Calculated properties

A Hf atom (in C4H11HfO2; bonded to H and 2 O, and to 2 O of the surface) of the adsorbed product of the step O-Hf(OEt)3* → O-HfH(OEt)2* + MeCH=O (earlier: Hf(OEt)4 monomer binds at O-H and loses OEt as EtOH) on SiO$_2$(101) (α-cristobalite, single SiOH: 4.9 nm⁻²) (surface concentration Γ = 0.61 nm⁻²) was studied in PBEsol ΔSCF on r2SCAN+rVV10 geometries (remark: not checked against measurements; the product may have lower forms; less sure for a transition metal in a compound), where its core-level Hf 4f7/2 binding-energy shift (relative to Hf bonded to 4 O in gaseous Hf(OEt)4) equals 0.50 eV.
Within r2SCAN ΔSCF on r2SCAN+rVV10 geometries, a surface Hf atom (bonded to 6 O, and to O of the adsorbate; 1.6 Å below the adsorbate-free surface's top heavy atom) beside the adsorbed product of the step O-Zr(C5H5)(NMe2)2* + H2O → O-Zr(C5H5)(NMe2)(OH)* + HNMe2 (earlier: ZrCp(NMe2)3 binds at O-H and loses NMe2 as HNMe2) on OH-terminated m-HfO$_2$(-111) (terminal OH: 2.3 nm⁻², bridging OH: 2.3 nm⁻²) (surface concentration Γ = 0.76 nm⁻²) (remark: its lab check passed, but had no case like this; the product may have lower forms; less sure for a transition metal in a compound) is found to have a Hf 4f7/2 chemical shift referenced to the substrate's own Hf 4f7/2 line of 0.16 eV, a ΔBE_initial(Hf 4f7/2) vs. substrate peak of 0.04 eV and a final-state contribution to the Hf 4f7/2 core-level shift relative to the substrate peak of 0.12 eV.